Simulation summary

C4H8N2O2Se (P-1), +0.5% biaxial strain in the (010) plane; rVV10; strain energy: 0.030 meV/atom; average in-plane stress (tensile positive): 0.121 GPa
FeCo9Pt2 (P3m1), +1% biaxial strain in the (11-20) plane; PBEsol; out-of-plane strain normal to (11-20): -0.742 %
C4H16Cl6N2Pt (Immm); r2SCAN+D3(BJ); calculated E_gap: 2.47 eV
Bi2Ag3Na3 (No. 166); GW (G0W0 from r2SCAN); optical absorption threshold at 10 per micron: 1.062 eV; reflectivity at 589 nm: 56.21 %; RI at 589 nm: 3.921; imaginary part of the refractive index at 589 nm: 3.406; RI at 193 nm: 0.877; imaginary part of the refractive index at 193 nm: 1.585
UReB4 (Cmmm); PBEsol (remark: doubtful: the average over energy may be far from the value at the Fermi level itself, and can even change the other way); density of states N(E) averaged over approximately EF ± 0.4 eV: 0.695 states/eV per atom
MoW2Si2 (No. 127); r2SCAN+SOC; calculated E_gap: 0.00 eV
strontium yttrium ruthenate (No. 12); WC; magnetic moment per atom: 0.30 μB per atom
NbTa4CrB6 (No. 10); HSE06; formation energy from the elements: -0.51 eV per atom
HfZr4N5 (I4/mmm), -2.4% biaxial strain in the (001) plane; LAK; density of states N(E) averaged over approximately EF ± 0.2 eV: 0.292 states/eV per atom
ordered ZnSe0.5Te0.5 (No. 8); r²SCAN; cell volume per atom: 25.6 Å3/atom
GaCuMg2Se4 (No. 82), at a pressure of 2 GPa; PBEsol; median of the optical transition energies: 5.138 eV
CrMo2C2 (R-3m), on the lattice of VMo2C2; HISS; density of states N(E) averaged over approximately EF ± 0.2 eV: 0.281 states/eV per atom; spin polarisation near the Fermi level: -21.34 %; largest atomic spin magnetic moment: 2.504 μB